Relaxed structures from a DFT study of Ru substituting for Rh at the coincidence interface of RhAl(110) with O-terminated α-quartz SiO2(0001)

They can include metastable forms and reference structures, such as a clean host or a free molecule. Learned potentials proposed many of the starting structures, and made any amorphous part.

A periodic cell (Al61O72Rh60RuSi30), relaxed in r2SCAN with the first 38 atoms held:
224
Lattice="0 8.4245 0 -14.8926 0 0 0.5693 0.2004 23.4122" pbc="T T T"
Al -10.177 3.389 0.026
Al -4.3 7.672 0.021
Rh -2.67 1.131 0.125
Al -13.15 7.569 0.123
Rh -14.691 1.071 0.217
Rh -8.863 1.084 0.192
Rh -11.723 1.167 0.22
Rh -5.828 1.233 0.186
Rh -11.788 5.259 0.218
Rh -14.634 5.407 0.199
Rh -8.808 5.444 0.193
Rh -5.75 5.397 0.224
Rh -2.781 5.425 0.198
Si -7.641 7.001 20.704
Si -2.621 7.114 20.727
Si -10.2 2.523 20.787
Si -0.187 2.791 20.788
Si -5.125 2.963 20.756
Si -12.622 6.789 20.821
O -1.437 8.027 21.31
O -3.936 3.695 21.536
O -11.61 2.44 21.59
O -14.025 6.661 21.62
O -8.972 6.839 21.62
O -6.437 7.47 21.654
O -1.427 2.673 21.831
O -6.325 2.757 21.832
O -9.073 2.814 21.922
O -14.063 3.468 21.922
O -3.625 6.866 21.979
O -11.574 7.216 22.04
Al -0.347 7.653 22.608
Al -12.498 3.417 22.828
Al -9.851 7.687 22.899
Al -3.614 3.521 23.243
Al -6.742 3.625 23.315
Al -0.682 3.595 23.274
Al -6.664 7.776 23.361
Al -1.285 1.242 2.147
Al -7.274 1.263 2.138
Al -4.253 1.271 2.085
Rh -2.767 3.344 2.116
Rh -14.69 3.366 2.131
Al -7.251 5.486 2.131
Al -1.295 5.473 2.119
Al -13.204 1.262 2.174
Al -10.225 1.252 2.176
Rh -11.706 3.348 2.186
Rh -8.716 3.377 2.16
Rh -5.755 3.373 2.158
Al -13.199 5.452 2.196
Al -10.23 5.48 2.169
Al -4.26 5.471 2.156
Rh -14.702 7.543 2.193
Rh -11.681 7.568 2.185
Rh -8.728 7.584 2.187
Rh -5.754 7.599 2.163
Rh -2.788 7.597 2.168
Al -13.198 3.364 4.221
Al -10.222 3.375 4.226
Al -7.227 3.379 4.229
Al -4.264 3.367 4.201
Al -1.279 3.366 4.19
Al -13.196 7.577 4.213
Al -7.251 7.591 4.221
Al -4.254 7.592 4.213
Al -1.297 7.575 4.229
Rh -14.689 1.258 4.262
Rh -11.703 1.266 4.287
Rh -8.728 1.288 4.281
Rh -5.751 1.272 4.258
Rh -2.778 1.278 4.252
Rh -14.693 5.472 4.276
Rh -11.703 5.482 4.284
Rh -8.722 5.481 4.278
Rh -5.753 5.493 4.267
Rh -2.774 5.466 4.252
Al -10.2 7.584 4.252
Rh -14.681 3.374 6.314
Rh -11.7 3.384 6.34
Rh -8.728 3.392 6.344
Rh -5.753 3.388 6.341
Rh -2.78 3.368 6.307
Rh -14.675 7.582 6.323
Rh -11.706 7.592 6.341
Rh -5.763 7.593 6.332
Rh -2.781 7.583 6.317
Al -13.185 1.265 6.375
Al -10.207 1.276 6.399
Al -7.234 1.275 6.388
Al -4.271 1.268 6.377
Al -1.295 1.259 6.375
Al -13.193 5.482 6.386
Al -10.211 5.486 6.391
Al -7.236 5.492 6.395
Al -4.26 5.48 6.374
Al -1.292 5.477 6.376
Rh -8.718 7.6 6.351
Ru -2.75 1.242 8.447
Rh -14.645 1.254 8.416
Rh -11.69 1.286 8.439
Al -13.201 3.381 8.43
Al -7.251 3.385 8.437
Al -4.256 3.361 8.439
Al -1.274 3.353 8.382
Rh -14.68 5.492 8.428
Rh -8.719 5.512 8.446
Rh -2.784 5.475 8.41
Al -10.231 7.599 8.441
Al -4.316 7.596 8.429
Al -1.23 7.597 8.43
Rh -8.717 1.274 8.457
Rh -5.758 1.266 8.456
Al -10.209 3.386 8.479
Rh -11.701 5.476 8.455
Rh -5.748 5.5 8.473
Al -13.2 7.585 8.475
Al -7.217 7.61 8.517
Rh 0.136 3.405 10.348
Rh -11.755 3.288 10.401
Rh -8.705 3.348 10.396
Rh -5.731 3.312 10.414
Rh -2.768 3.428 10.393
Rh -8.777 7.543 10.402
Rh -2.752 7.471 10.352
Rh -11.732 7.556 10.393
Rh 0.192 7.457 10.503
Rh -1.357 1.246 10.644
Rh -5.701 7.596 10.55
Al -13.28 1.245 10.711
Al -4.112 1.227 10.683
Al -10.244 1.321 10.691
Al -7.26 5.569 10.66
Al -1.294 5.416 10.805
Al -13.192 5.454 10.757
Al -10.181 5.47 10.767
Al -7.183 1.268 10.906
Al -4.268 5.507 10.865
O -9.835 0.32 12.122
O -12.634 4.491 12.178
O -7.112 4.664 12.199
O -13.378 1.501 12.438
O -4.099 1.408 12.536
O -10.367 5.669 12.508
O -7.567 1.45 12.634
Al -1.776 7.463 12.558
Al -4.052 3.238 12.65
O -4.605 5.079 12.678
O -1.421 5.654 12.689
O -5.474 7.593 12.8
O -0.205 8.023 12.978
Si -8.754 0.595 13.32
Si -11.479 4.817 13.297
Si -6.078 4.821 13.41
Si -4.515 0.173 13.524
O -2.558 3.371 13.487
Si -13.956 0.569 13.596
O -10.751 3.504 13.911
Si -1.643 4.593 13.919
O -8.156 7.643 13.927
O -5.467 3.332 13.99
O -2.999 7.814 13.979
O -12.756 8.101 14.227
O -0.251 4.005 14.479
O -12.213 5.545 14.541
O -9.534 1.3 14.555
O -6.782 5.518 14.674
O 0.242 1.399 14.799
O -4.938 0.936 14.896
Si -10.293 2.587 15.15
O -2.353 5.487 15.078
Si -7.722 6.767 15.191
Si -12.649 6.894 15.291
Si -5.367 2.414 15.387
Si -0.189 2.759 15.521
Si -2.796 6.974 15.46
O -11.616 2.211 16.005
O -6.814 2.406 16.034
O -9.072 6.337 15.982
O -14.094 6.724 16.006
O -4.228 6.96 16.136
O -1.646 2.56 16.185
O -9.268 3.303 16.192
O -4.241 3.065 16.336
O -6.794 7.548 16.264
O -1.647 7.66 16.348
O -11.556 7.212 16.428
O -14.021 3.13 16.667
Si -7.925 3.017 17.04
Si -10.101 6.971 17.067
Si -0.267 7.211 17.108
Si -5.454 7.344 17.133
Si -12.536 2.808 17.187
Si -2.854 2.922 17.181
O -7.402 4.409 17.647
O -9.607 8.414 17.59
O -11.952 4.185 17.781
O -5.147 0.318 17.872
O 0.264 8.487 17.944
O -2.542 4.301 17.965
O -0.535 5.982 18.111
O -5.562 6.143 18.195
O -2.984 1.735 18.259
O -8.115 1.984 18.26
O -12.608 1.718 18.374
O -10.203 6.006 18.367
Si -8.861 0.681 18.839
Si -6.463 4.968 18.838
Si -4.045 0.754 18.98
Si -11.116 4.839 18.993
Si -1.427 4.935 18.954
Si -13.625 0.677 19.053
O -5.542 3.786 19.419
O -0.463 3.771 19.541
O -3.299 7.839 19.455
O -7.825 8.069 19.495
O -10.2 3.734 19.71
O -12.721 7.941 19.709
O -9.902 1.143 19.996
O -7.357 5.555 20.035
O -12.14 5.429 20.113
O 0.427 1.424 20.215
O -4.715 1.48 20.237
O -2.11 5.675 20.198

A periodic cell (Al61O72Rh60RuSi30), relaxed in r2SCAN with the first 38 atoms held:
224
Lattice="0 8.4245 0 -14.8926 0 0 0.5693 0.2004 23.4122" pbc="T T T"
Al -10.177 3.389 0.026
Al -4.3 7.672 0.021
Rh -2.67 1.131 0.125
Al -13.15 7.569 0.123
Rh -14.691 1.071 0.217
Rh -8.863 1.084 0.192
Rh -11.723 1.167 0.22
Rh -5.828 1.233 0.186
Rh -11.788 5.259 0.218
Rh -14.634 5.407 0.199
Rh -8.808 5.444 0.193
Rh -5.75 5.397 0.224
Rh -2.781 5.425 0.198
Si -7.641 7.001 20.704
Si -2.621 7.114 20.727
Si -10.2 2.523 20.787
Si -0.187 2.791 20.788
Si -5.125 2.963 20.756
Si -12.622 6.789 20.821
O -1.437 8.027 21.31
O -3.936 3.695 21.536
O -11.61 2.44 21.59
O -14.025 6.661 21.62
O -8.972 6.839 21.62
O -6.437 7.47 21.654
O -1.427 2.673 21.831
O -6.325 2.757 21.832
O -9.073 2.814 21.922
O -14.063 3.468 21.922
O -3.625 6.866 21.979
O -11.574 7.216 22.04
Al -0.347 7.653 22.608
Al -12.498 3.417 22.828
Al -9.851 7.687 22.899
Al -3.614 3.521 23.243
Al -6.742 3.625 23.315
Al -0.682 3.595 23.274
Al -6.664 7.776 23.361
Al -1.287 1.24 2.144
Al -7.277 1.261 2.136
Al -4.254 1.269 2.083
Rh -2.768 3.341 2.113
Rh -14.691 3.365 2.131
Al -7.253 5.484 2.13
Al -1.296 5.471 2.119
Al -10.226 1.25 2.175
Al -13.203 1.26 2.171
Rh -11.707 3.347 2.186
Rh -8.718 3.376 2.16
Rh -5.757 3.372 2.157
Al -13.199 5.45 2.195
Al -10.231 5.478 2.168
Al -4.262 5.468 2.155
Rh -14.703 7.541 2.192
Rh -11.682 7.566 2.185
Rh -8.73 7.581 2.187
Rh -5.756 7.597 2.162
Rh -2.789 7.596 2.167
Al -13.2 3.361 4.22
Al -10.224 3.371 4.226
Al -7.232 3.376 4.227
Al -4.267 3.365 4.197
Al -1.28 3.364 4.185
Rh -2.776 5.463 4.248
Al -13.197 7.573 4.213
Al -7.253 7.587 4.222
Al -4.258 7.588 4.21
Al -1.298 7.571 4.225
Rh -14.688 1.254 4.256
Rh -11.704 1.262 4.286
Rh -8.731 1.285 4.28
Rh -5.757 1.269 4.253
Rh -2.78 1.275 4.251
Rh -14.694 5.468 4.277
Rh -11.705 5.478 4.285
Rh -8.725 5.478 4.279
Rh -5.756 5.49 4.267
Al -10.202 7.58 4.253
Al -1.284 1.256 6.349
Rh -14.686 3.367 6.316
Rh -11.704 3.379 6.341
Rh -8.731 3.387 6.345
Rh -5.757 3.382 6.339
Rh -2.781 3.366 6.306
Rh -14.679 7.579 6.327
Rh -11.71 7.586 6.342
Rh -5.763 7.589 6.334
Rh -2.784 7.582 6.315
Al -13.185 1.26 6.366
Al -10.21 1.271 6.398
Al -7.239 1.27 6.387
Al -4.286 1.265 6.353
Al -13.196 5.477 6.388
Al -10.214 5.481 6.392
Al -7.241 5.488 6.395
Al -4.264 5.478 6.37
Al -1.293 5.474 6.372
Rh -8.722 7.595 6.353
Rh -14.666 1.246 8.419
Rh -2.771 1.235 8.383
Rh -11.703 1.279 8.434
Rh -5.751 1.259 8.449
Al -13.204 3.373 8.428
Al -7.256 3.377 8.442
Al -4.275 3.372 8.425
Al -1.279 3.353 8.38
Rh -14.682 5.48 8.438
Rh -8.723 5.505 8.447
Rh -2.782 5.475 8.406
Al -10.236 7.593 8.444
Al -4.318 7.574 8.441
Al -1.238 7.584 8.426
Rh -8.723 1.268 8.455
Al -10.216 3.379 8.482
Rh -11.706 5.469 8.458
Rh -5.755 5.495 8.473
Al -13.204 7.578 8.473
Al -7.22 7.606 8.52
Rh -11.772 3.279 10.402
Rh -8.715 3.344 10.397
Rh -5.734 3.304 10.408
Rh -2.792 3.39 10.368
Rh 0.127 3.377 10.356
Rh -8.78 7.538 10.404
Rh -2.737 7.505 10.363
Rh -11.745 7.553 10.395
Rh 0.176 7.465 10.494
Ru -1.358 1.264 10.601
Rh -5.697 7.595 10.551
Al -13.275 1.23 10.736
Al -4.137 1.223 10.699
Al -10.251 1.315 10.694
Al -7.262 5.565 10.663
Al -1.329 5.392 10.822
Al -13.198 5.456 10.763
Al -10.184 5.465 10.768
Al -7.189 1.264 10.908
Al -4.248 5.509 10.877
O -9.838 0.313 12.123
O -12.646 4.486 12.179
O -7.087 4.651 12.192
O -13.402 1.486 12.459
O -10.381 5.664 12.507
O -7.573 1.449 12.634
O -4.098 1.414 12.55
Al -1.773 7.451 12.58
Al -4.001 3.247 12.657
O -4.586 5.084 12.685
O -1.436 5.636 12.7
O -5.472 7.598 12.803
O -0.221 8.007 13.056
Si -8.757 0.591 13.322
Si -11.489 4.81 13.3
Si -6.06 4.814 13.411
Si -4.514 0.175 13.534
Si -13.959 0.559 13.632
O -2.56 3.364 13.579
O -10.757 3.498 13.91
O -8.156 7.64 13.927
O -5.451 3.332 13.991
Si -1.632 4.592 13.953
O -3.003 7.813 13.992
O -12.743 8.096 14.241
O -0.232 4.007 14.496
O -12.221 5.536 14.546
O -9.538 1.296 14.556
O -6.776 5.515 14.667
O 0.274 1.405 14.841
O -4.937 0.934 14.908
O -2.314 5.51 15.108
Si -10.293 2.584 15.15
Si -7.715 6.763 15.19
Si -12.647 6.885 15.301
Si -5.357 2.418 15.389
Si -0.172 2.768 15.546
Si -2.785 6.99 15.478
O -11.612 2.211 16.012
O -6.805 2.414 16.035
O -9.063 6.333 15.985
O -14.092 6.725 16.017
O -1.627 2.566 16.212
O -9.262 3.303 16.185
O -4.218 6.958 16.153
O -4.232 3.065 16.342
O -6.786 7.544 16.261
O -11.55 7.194 16.437
O -1.643 7.688 16.365
O -14.009 3.151 16.692
Si -7.921 3.019 17.037
Si -10.091 6.968 17.071
Si -0.264 7.222 17.115
Si -5.451 7.344 17.138
Si -12.523 2.816 17.197
Si -2.848 2.925 17.192
O -7.404 4.412 17.649
O -9.603 8.416 17.586
O -11.927 4.192 17.78
O -5.149 0.32 17.877
O 0.278 8.496 17.947
O -2.545 4.306 17.975
O -0.539 5.994 18.119
O -5.565 6.146 18.202
O -2.983 1.738 18.269
O -8.113 1.985 18.257
O -12.595 1.729 18.388
O -10.185 6.014 18.38
Si -8.859 0.683 18.836
Si -6.465 4.968 18.84
Si -4.045 0.754 18.984
Si -11.103 4.846 18.998
Si -1.426 4.94 18.959
Si -13.614 0.684 19.058
O -5.544 3.785 19.419
O -0.46 3.773 19.543
O -3.3 7.838 19.456
O -7.826 8.07 19.495
O -10.192 3.739 19.718
O -12.714 7.944 19.713
O -9.901 1.145 19.993
O -7.358 5.553 20.04
O -12.137 5.431 20.112
O 0.431 1.424 20.22
O -4.716 1.478 20.243
O -2.107 5.674 20.207

A periodic cell (Al61O72Rh60RuSi30), relaxed in r2SCAN with the first 38 atoms held:
224
Lattice="0 8.4245 0 -14.8926 0 0 0.5693 0.2004 23.4122" pbc="T T T"
Al -10.177 3.389 0.026
Al -4.3 7.672 0.021
Rh -2.67 1.131 0.125
Al -13.15 7.569 0.123
Rh -14.691 1.071 0.217
Rh -8.863 1.084 0.192
Rh -11.723 1.167 0.22
Rh -5.828 1.233 0.186
Rh -11.788 5.259 0.218
Rh -14.634 5.407 0.199
Rh -8.808 5.444 0.193
Rh -5.75 5.397 0.224
Rh -2.781 5.425 0.198
Si -7.641 7.001 20.704
Si -2.621 7.114 20.727
Si -10.2 2.523 20.787
Si -0.187 2.791 20.788
Si -5.125 2.963 20.756
Si -12.622 6.789 20.821
O -1.437 8.027 21.31
O -3.936 3.695 21.536
O -11.61 2.44 21.59
O -14.025 6.661 21.62
O -8.972 6.839 21.62
O -6.437 7.47 21.654
O -1.427 2.673 21.831
O -6.325 2.757 21.832
O -9.073 2.814 21.922
O -14.063 3.468 21.922
O -3.625 6.866 21.979
O -11.574 7.216 22.04
Al -0.347 7.653 22.608
Al -12.498 3.417 22.828
Al -9.851 7.687 22.899
Al -3.614 3.521 23.243
Al -6.742 3.625 23.315
Al -0.682 3.595 23.274
Al -6.664 7.776 23.361
Al -1.286 1.241 2.146
Al -7.277 1.262 2.137
Al -4.255 1.27 2.083
Rh -2.768 3.341 2.112
Rh -14.69 3.366 2.131
Al -7.253 5.485 2.131
Al -1.295 5.472 2.118
Al -13.203 1.262 2.173
Al -10.226 1.251 2.177
Rh -11.706 3.348 2.187
Rh -8.718 3.377 2.16
Rh -5.757 3.372 2.156
Al -13.198 5.451 2.197
Al -10.231 5.479 2.17
Al -4.262 5.47 2.155
Rh -14.702 7.542 2.192
Rh -11.682 7.568 2.186
Rh -8.73 7.582 2.187
Rh -5.755 7.598 2.161
Rh -2.788 7.597 2.165
Al -13.199 3.363 4.223
Al -10.224 3.373 4.228
Al -7.231 3.378 4.228
Al -4.266 3.367 4.197
Al -1.28 3.365 4.186
Rh -2.775 5.465 4.244
Al -13.197 7.575 4.215
Al -7.253 7.589 4.222
Al -4.257 7.59 4.211
Al -1.297 7.573 4.226
Rh -14.688 1.256 4.258
Rh -11.705 1.265 4.29
Rh -8.731 1.287 4.282
Rh -5.754 1.272 4.252
Rh -2.779 1.277 4.25
Rh -14.694 5.471 4.276
Rh -11.704 5.481 4.287
Rh -8.726 5.479 4.279
Rh -5.756 5.492 4.264
Al -10.202 7.583 4.255
Rh -14.686 3.37 6.314
Rh -11.703 3.382 6.344
Rh -8.732 3.39 6.347
Rh -5.755 3.386 6.332
Rh -2.778 3.371 6.302
Rh -14.679 7.582 6.325
Rh -11.71 7.59 6.345
Rh -5.763 7.592 6.327
Rh -2.781 7.582 6.312
Al -13.19 1.264 6.38
Al -10.211 1.274 6.403
Al -7.236 1.273 6.388
Al -4.277 1.269 6.361
Al -1.286 1.258 6.356
Al -13.196 5.48 6.389
Al -10.212 5.484 6.397
Al -7.239 5.491 6.396
Al -4.264 5.48 6.367
Al -1.293 5.478 6.372
Rh -8.72 7.599 6.354
Rh -14.665 1.25 8.426
Rh -2.771 1.237 8.385
Rh -11.7 1.284 8.442
Rh -5.748 1.264 8.428
Al -1.285 3.347 8.382
Al -13.207 3.376 8.431
Al -7.249 3.378 8.439
Al -4.277 3.372 8.43
Rh -14.684 5.486 8.427
Rh -2.783 5.481 8.398
Al -10.235 7.594 8.445
Al -4.315 7.579 8.436
Al -1.237 7.594 8.433
Rh -8.726 1.272 8.456
Al -10.212 3.384 8.489
Rh -11.706 5.472 8.459
Rh -8.721 5.51 8.454
Rh -5.754 5.492 8.458
Al -13.205 7.581 8.476
Al -7.222 7.611 8.532
Rh 0.127 3.407 10.345
Rh -11.769 3.285 10.406
Rh -8.703 3.34 10.4
Rh -5.744 3.287 10.421
Rh -2.801 3.435 10.364
Rh -8.796 7.544 10.414
Rh -2.736 7.485 10.361
Rh -11.739 7.551 10.395
Rh 0.187 7.449 10.495
Ru -5.68 7.622 10.547
Al -13.294 1.235 10.721
Al -4.087 1.232 10.703
Al -10.251 1.324 10.695
Rh -1.349 1.257 10.664
Al -7.233 5.601 10.671
Al -1.323 5.404 10.825
Al -13.2 5.453 10.77
Al -10.179 5.46 10.769
Al -7.19 1.245 10.938
Al -4.272 5.519 10.879
O -9.846 0.318 12.125
O -12.633 4.49 12.186
O -7.085 4.615 12.171
O -13.388 1.492 12.447
O -10.362 5.659 12.511
O -4.052 1.431 12.559
Al -1.765 7.463 12.566
O -7.599 1.477 12.656
Al -3.992 3.26 12.655
O -4.597 5.087 12.697
O -1.421 5.649 12.702
O -5.466 7.641 12.755
O -0.207 8.011 13.036
Si -8.771 0.597 13.331
Si -11.476 4.815 13.304
Si -6.074 4.788 13.404
Si -4.498 0.188 13.517
Si -13.952 0.567 13.618
O -2.544 3.38 13.565
O -10.753 3.499 13.918
O -8.155 7.646 13.925
O -5.455 3.318 13.989
Si -1.619 4.605 13.951
O -3.002 7.811 13.983
O -12.74 8.105 14.24
O -0.222 4.016 14.501
O -12.207 5.547 14.547
O -9.561 1.281 14.57
O -6.794 5.509 14.645
O 0.27 1.411 14.824
O -4.944 0.921 14.897
O -2.307 5.513 15.109
Si -10.3 2.582 15.159
Si -7.722 6.76 15.183
Si -12.645 6.894 15.299
Si -5.361 2.404 15.386
Si -0.174 2.768 15.541
Si -2.783 6.992 15.472
O -11.622 2.215 16.017
O -6.808 2.404 16.034
O -9.071 6.335 15.979
O -14.092 6.729 16.011
O -4.216 6.957 16.148
O -1.632 2.564 16.201
O -9.264 3.296 16.192
O -4.234 3.053 16.336
O -6.786 7.53 16.255
O -11.554 7.205 16.442
O -1.642 7.695 16.359
O -14.019 3.141 16.698
Si -7.92 3.015 17.039
Si -10.093 6.971 17.07
Si -0.265 7.223 17.11
Si -5.45 7.339 17.133
Si -12.531 2.816 17.203
Si -2.85 2.919 17.186
O -7.4 4.41 17.644
O -9.599 8.416 17.587
O -11.937 4.195 17.783
O -5.15 0.316 17.872
O 0.278 8.493 17.947
O -2.547 4.298 17.973
O -0.545 5.991 18.109
O -5.561 6.143 18.199
O -2.983 1.731 18.262
O -8.109 1.986 18.263
O -12.597 1.73 18.394
O -10.188 6.012 18.376
Si -8.858 0.683 18.839
Si -6.464 4.968 18.838
Si -4.047 0.752 18.98
Si -11.105 4.846 18.997
Si -1.428 4.937 18.955
Si -13.616 0.683 19.059
O -5.544 3.785 19.42
O -0.46 3.774 19.543
O -3.302 7.837 19.457
O -7.824 8.07 19.496
O -10.194 3.737 19.715
O -12.715 7.944 19.713
O -9.901 1.145 19.994
O -7.359 5.555 20.035
O -12.136 5.431 20.114
O 0.428 1.422 20.22
O -4.717 1.479 20.238
O -2.108 5.675 20.202

A periodic cell (Al61O72Rh60RuSi30), relaxed in r2SCAN with the first 38 atoms held:
224
Lattice="0 8.4245 0 -14.8926 0 0 0.5693 0.2004 23.4122" pbc="T T T"
Al -10.177 3.389 0.026
Al -4.3 7.672 0.021
Rh -2.67 1.131 0.125
Al -13.15 7.569 0.123
Rh -14.691 1.071 0.217
Rh -8.863 1.084 0.192
Rh -11.723 1.167 0.22
Rh -5.828 1.233 0.186
Rh -11.788 5.259 0.218
Rh -14.634 5.407 0.199
Rh -8.808 5.444 0.193
Rh -5.75 5.397 0.224
Rh -2.781 5.425 0.198
Si -7.641 7.001 20.704
Si -2.621 7.114 20.727
Si -10.2 2.523 20.787
Si -0.187 2.791 20.788
Si -5.125 2.963 20.756
Si -12.622 6.789 20.821
O -1.437 8.027 21.31
O -3.936 3.695 21.536
O -11.61 2.44 21.59
O -14.025 6.661 21.62
O -8.972 6.839 21.62
O -6.437 7.47 21.654
O -1.427 2.673 21.831
O -6.325 2.757 21.832
O -9.073 2.814 21.922
O -14.063 3.468 21.922
O -3.625 6.866 21.979
O -11.574 7.216 22.04
Al -0.347 7.653 22.608
Al -12.498 3.417 22.828
Al -9.851 7.687 22.899
Al -3.614 3.521 23.243
Al -6.742 3.625 23.315
Al -0.682 3.595 23.274
Al -6.664 7.776 23.361
Al -1.285 1.243 2.145
Al -7.276 1.264 2.137
Al -4.253 1.272 2.083
Rh -2.767 3.344 2.112
Rh -14.689 3.366 2.13
Al -7.252 5.487 2.131
Al -1.294 5.474 2.118
Al -13.202 1.263 2.172
Al -10.225 1.253 2.176
Rh -11.705 3.349 2.187
Rh -8.717 3.378 2.161
Rh -5.756 3.374 2.158
Al -13.198 5.452 2.196
Al -10.229 5.481 2.17
Al -4.261 5.471 2.155
Rh -14.701 7.544 2.191
Rh -11.68 7.568 2.185
Rh -8.728 7.584 2.187
Rh -5.755 7.6 2.162
Rh -2.787 7.598 2.163
Rh -2.778 1.279 4.246
Al -13.198 3.365 4.222
Al -10.222 3.375 4.228
Al -7.23 3.381 4.229
Al -4.263 3.369 4.198
Al -1.278 3.367 4.186
Rh -2.774 5.468 4.243
Al -13.194 7.577 4.212
Al -7.252 7.591 4.222
Al -4.255 7.592 4.209
Al -1.296 7.575 4.223
Rh -14.686 1.258 4.257
Rh -11.703 1.267 4.289
Rh -8.728 1.289 4.282
Rh -5.754 1.274 4.254
Rh -14.692 5.472 4.274
Rh -11.702 5.482 4.286
Rh -8.723 5.482 4.28
Rh -5.754 5.494 4.268
Al -10.2 7.584 4.254
Rh -14.684 3.373 6.315
Rh -11.701 3.384 6.343
Rh -8.728 3.393 6.347
Rh -5.753 3.389 6.34
Rh -2.776 3.372 6.298
Rh -14.674 7.583 6.319
Rh -11.707 7.592 6.344
Rh -5.761 7.597 6.332
Rh -2.78 7.586 6.306
Al -13.187 1.266 6.377
Al -10.207 1.277 6.401
Al -7.235 1.277 6.39
Al -4.278 1.273 6.358
Al -1.284 1.262 6.354
Al -13.193 5.481 6.388
Al -10.212 5.486 6.395
Al -7.236 5.495 6.398
Al -4.257 5.482 6.371
Al -1.292 5.476 6.37
Rh -8.718 7.602 6.353
Rh -2.779 1.241 8.374
Rh -14.657 1.255 8.421
Rh -11.695 1.286 8.439
Al -1.281 3.347 8.392
Al -13.204 3.378 8.431
Al -7.25 3.386 8.443
Al -4.265 3.38 8.431
Rh -14.679 5.484 8.425
Rh -2.778 5.482 8.396
Al -10.231 7.599 8.443
Al -4.322 7.583 8.432
Al -1.218 7.592 8.41
Rh -8.719 1.275 8.459
Rh -5.752 1.271 8.453
Al -10.212 3.386 8.485
Rh -11.702 5.475 8.461
Rh -8.718 5.513 8.45
Rh -5.751 5.503 8.474
Al -13.201 7.583 8.48
Al -7.216 7.614 8.523
Ru -2.719 7.535 10.325
Rh -11.765 3.286 10.405
Rh -5.738 3.319 10.418
Rh -8.708 3.351 10.4
Rh -2.8 3.435 10.372
Rh 0.145 3.418 10.356
Rh -8.778 7.544 10.406
Rh -11.725 7.557 10.396
Rh 0.191 7.45 10.489
Rh -1.379 1.248 10.633
Rh -5.694 7.61 10.55
Al -13.292 1.232 10.714
Al -10.245 1.326 10.696
Al -4.124 1.252 10.699
Al -7.252 5.582 10.665
Al -1.332 5.412 10.84
Al -13.199 5.462 10.769
Al -10.178 5.468 10.774
Al -7.181 1.271 10.912
Al -4.216 5.553 10.919
O -9.834 0.319 12.122
O -12.632 4.491 12.181
O -7.069 4.652 12.184
O -13.396 1.504 12.439
O -10.366 5.666 12.515
O -4.095 1.419 12.554
O -7.572 1.457 12.637
Al -1.801 7.424 12.569
Al -3.998 3.249 12.664
O -4.577 5.089 12.707
O -1.396 5.627 12.726
O -5.47 7.602 12.8
O -0.24 8.038 12.968
Si -8.753 0.594 13.323
Si -11.478 4.812 13.303
Si -6.056 4.813 13.417
Si -4.509 0.175 13.531
Si -13.976 0.562 13.59
O -2.55 3.361 13.575
O -10.75 3.497 13.912
O -8.151 7.642 13.925
O -5.451 3.329 13.994
Si -1.621 4.584 13.967
O -3.004 7.807 14.001
O -12.775 8.078 14.201
O -0.227 3.994 14.518
O -9.535 1.293 14.559
O -12.212 5.534 14.551
O -6.785 5.512 14.666
O 0.249 1.383 14.815
O -4.937 0.93 14.908
O -2.316 5.5 15.118
Si -10.291 2.582 15.153
Si -7.719 6.764 15.189
Si -12.655 6.89 15.285
Si -5.358 2.413 15.391
Si -0.18 2.738 15.547
Si -2.787 6.982 15.483
O -11.611 2.206 16.011
O -6.807 2.411 16.035
O -9.071 6.338 15.979
O -14.095 6.725 16.01
O -1.636 2.542 16.211
O -9.263 3.301 16.191
O -4.221 6.951 16.157
O -4.235 3.061 16.346
O -6.79 7.541 16.263
O -11.554 7.224 16.413
O -1.645 7.682 16.37
O -14.017 3.102 16.698
Si -7.921 3.017 17.04
Si -10.103 6.976 17.061
Si -0.262 7.221 17.114
Si -5.454 7.343 17.14
Si -12.524 2.8 17.199
Si -2.85 2.92 17.193
O -9.608 8.416 17.588
O -7.404 4.411 17.65
O -11.946 4.186 17.781
O -5.15 0.32 17.876
O 0.282 8.496 17.943
O -2.537 4.304 17.968
O -0.531 5.993 18.121
O -5.568 6.148 18.207
O -2.987 1.74 18.279
O -8.112 1.983 18.259
O -12.58 1.718 18.394
O -10.208 6.013 18.363
Si -8.86 0.681 18.837
Si -6.466 4.968 18.842
Si -4.049 0.754 18.987
Si -11.114 4.842 18.993
Si -1.423 4.939 18.957
Si -13.612 0.682 19.058
O -5.543 3.785 19.419
O -0.459 3.774 19.544
O -3.302 7.837 19.457
O -7.827 8.066 19.493
O -10.198 3.737 19.713
O -12.715 7.941 19.713
O -9.899 1.144 19.997
O -7.36 5.551 20.042
O -12.14 5.429 20.114
O 0.432 1.425 20.217
O -4.721 1.475 20.245
O -2.108 5.675 20.203
